Computed values

reaction of adsorbed PtCl2(CO)2 with adsorbed SiH3 to give adsorbed PtCl(CO)2 and SiH3Cl on silicon-terminated PtSi(011) (lattice constants b < a < c) by RPBE//rev-vdW-DF2 (remark: this method puts whole depositions too far uphill; a pose with a barely broken bond is lower; a bond is so stretched that an adsorbate may be little more than its pieces) → reaction energy (each species adsorbed separately) -0.31 eV
gas-phase ligand exchange Ni(CH2CHCH2)Cp + AlCl3 → Ni(CH2CHCH2)Cl + AlCpCl2 by transition-state theory with Eckart tunneling on ωB97M-V//ωB97X-D3(BJ) (remark: not checked against measurements; in ωB97M-V at 300 °C it's limited by the products' separation, so only an upper bound; overstated, as the saddle lies below the reactants) → log10 of the rate constant in cm³ molecule⁻¹ s⁻¹ (100 °C, high-pressure limit) -21.2, log10 of the rate constant in cm³ molecule⁻¹ s⁻¹ (200 °C, high-pressure limit) -18.4, log10 of the rate constant in cm³ molecule⁻¹ s⁻¹ (300 °C, high-pressure limit) -16.5, log10 of the rate constant in cm³ molecule⁻¹ s⁻¹ (400 °C, high-pressure limit) -15.2
a-HfO$_2$ (6.7 OH/nm²), reaction O-H* + HfCp(OMe)3 → O-Hf(OMe)3* + CpH (HfCp(OMe)3 = (cyclopentadienyl)trimethoxohafnium), A = 1.19 nm² per cell by rev-vdW-DF2//r²SCAN+rVV10 (remark: r2SCAN+rVV10 missed its lab check on barriers; one patch of a glass that a learned potential made) → activation barrier (from the adsorbed state) 1.01 eV, transition-state energy (relative to the separated reactants) -1.28 eV
gas-phase reaction PbBr → Pb + Br by CCSD(T)//PBE0-D3(BJ) (remark: spin-orbit coupling is treated only roughly) → bond dissociation enthalpy at 298 K 256.6 kJ/mol